{"compound": "TaH2Cp2 adsorbed on N-terminated ε-TaN(10-11)", "method": "optB88-vdW//rev-vdW-DF2", "remark": "the same calculation in rev-vdW-DF2 missed its lab check; an adsorbate's ring lies on the surface, and has nearly left its metal", "formation energy relative to Ta(s), CH4(g) and H2(g) [eV]": 7.00}
{"compound": "β-Si3N4(0001) with 6.0 × 10¹⁴ F/cm² and 6.0 × 10¹⁴ NH/cm²", "system": "etch step (*N)2SiF2 + CH3F(g) → (*N)SiF3 + *N(CH3) (CH3F breaking the Si-N back bond; once the site has reacted with 1 HF; the site also has a dative bond to *NH2), simulation box with 1.50 nm² in-plane area", "method": "RPBE//r²SCAN+rVV10", "remark": "not checked against measurements", "pre-reaction adsorption energy (negative = favorable) [eV]": 0.03, "ΔE_rxn from isolated reactants to product [eV]": 1.25}
{"compound": "ordered In0.25Al0.75As", "space_group": "P-43m, #215", "system": "In-site Be (Be_In), chemically ordered alloy", "method": "r²SCAN with HSE06 band edges", "remark": "this method missed its lab check", "highest stable charge state [e]": 0.00, "q_min (lowest stable charge state) [e]": -1}
{"compound": "Ge(100)-(2×1) with one OH and one H per dimer, all OH on the same side of the dimer row", "system": "reaction O-H* + TiCl4 → O-TiCl3* + HCl (first ligand exchange), slab model with a 1.28 nm² lateral cell", "method": "transition-state theory on HSE06-D3(BJ)//r²SCAN+rVV10 with a CCSD(T) cluster correction", "remark": "r2SCAN+rVV10 missed its lab check on barriers", "common logarithm of the rate constant in s⁻¹ for the adsorbed reactant to cross the barrier at 100 °C": 3.2, "common logarithm of the rate constant in s⁻¹ for the adsorbed reactant to cross the barrier at 200 °C": 5.2, "common logarithm of the rate constant in s⁻¹ for the adsorbed reactant to cross the barrier at 300 °C": 6.5, "common logarithm of the rate constant in s⁻¹ for the adsorbed reactant to cross the barrier at 400 °C": 7.4}